DFT results

## KScP<sub>2</sub>Se<sub>7</sub> (space group No. 5)
r2SCAN+rVV10 shifted to the HSE06 gap results
refractive index at long wavelengths: 2.45
electronic permittivity: 6.03
refractive index at 589 nm: 2.73
birefringence at long wavelengths: 0.151
birefringence at 589 nm: 0.326
onset of direct absorption at 1 per μm: 2.27 eV

## Cs2ScInI6 (space group Fm-3m)
r2SCAN+rVV10 shifted to the HSE06 gap results
refractive index at long wavelengths: 2.12
electronic permittivity: 4.48
refractive index at 589 nm: 2.29
onset of direct absorption at 1 per μm: 2.69 eV
calculated onset above band gap: 0.14 eV
onset of direct absorption at 10 per μm: 3.21 eV